First-principles data

transition-state theory on ωB97M-V//r2SCAN+rVV10 gives the etch step (*Si)3Si(OH) + HF(g) → (*Si)3SiF + H2O(g) (HF replacing OH) on Si(111), with one OH on each top Si atom (lateral cell area of 1.15 nm²) (remark: r2SCAN+rVV10 missed its lab check on barriers) a log10 of the reaction rate per free site (s⁻¹) from the gas at 1 Torr and 250 °C of 0.3, a log10 of the reaction rate per free site (s⁻¹) from the gas at 1 Torr and 600 °C of 0.9, a log10 k (k in s⁻¹) at 25 °C, starting from the adsorbed state of -1.1, a log10 k (k in s⁻¹) at 250 °C, starting from the adsorbed state of 4.7 and a log10 k (k in s⁻¹) at 600 °C, starting from the adsorbed state of 7.7.
transition-state theory on HSE06-D3(BJ)//r2SCAN+rVV10 with a ωB97M-V cluster correction predicts that the etch step (*O)3SiF + HF(g) → (*O)2SiF2 + *OH (HF breaking the Si-O back bond, with a neighbouring group of the surface as the proton's relay) on amorphous SiO2 surface with 1.4 free OH/nm² (1.45 nm² slab cell, reaction at the Si with starting bonds of 1.58 Å to F and 1.62, 1.64 and 1.66 Å to O, of which the 1.62 Å one is cleaved) (remark: r2SCAN+rVV10 missed its lab check on barriers; one patch of a glass that a learned potential made; one site of one small amorphous model; the surface is metastable, as it has a lower form) has a log10 of the reaction rate per free site in s⁻¹ from the gas phase at 1 Torr and 25 °C of -18.8, a log10 of the reaction rate per free site in s⁻¹ from the gas phase at 1 Torr and 250 °C of -9.7, a log10 of the reaction rate per free site in s⁻¹ from the gas phase at 1 Torr and 600 °C of -4.7, a log₁₀ of the surface reaction rate constant k (s⁻¹) from the adsorbed state at 25 °C of -14.8, a log₁₀ of the surface reaction rate constant k (s⁻¹) from the adsorbed state at 250 °C of -3.3 and a log₁₀ of the surface reaction rate constant k (s⁻¹) from the adsorbed state at 600 °C of 2.8.